Within r2SCAN+U, tetragonal TaMo2O6 (P4_2nm) is found to have a V/N of 11.8 Å³ per atom. Within HSEsol, monoclinic Cs2HfO2(O2) (C2/c) is found to have a net spin moment of 0.00 μB/atom. Within r2SCAN+rVV10, the (210) spinel MgIn2S4 surface is found to have a γ_surf of 0.72 J m⁻². Y3Sb5O12 (I-43m) was studied in HSE06 hybrid DFT, where its net spin moment equals 0.00 μB/atom.